Calculated properties

an As dangling bond (backed by one As, one Ga and one In) near the interface of Al2O3 on As-terminated In0.5Ga0.5As(001), 1.3 Å into the In0.5Ga0.5As from interface 1, the upper As-terminated (001) face of In0.5Ga0.5As against Al2O3, total charge 0, reaction: among the atoms of As• + HCl, a step that breaks Al-O and Cl-H and forms As-H, Al-Cl, O-Al, O-Al, Al-O and Al-Cl by RPBE (remark: one path at one site in one model; a more direct path may be much lower; may include a change elsewhere in the stack; the start is hardly a minimum; not checked against measurements) → ETS − EIS 0.01 eV